Simulation summary

formula  symmetry  system  functional  DOS near EF (about ±0.4 eV) [states/eV per atom]  strain energy per atom [meV atom⁻¹]  tension-positive uniaxial stress [GPa]
Sr7In3O2  Cmmm  -1% uniaxial strain along [100]  GGA-PBEsol  0.467  0.501  -0.536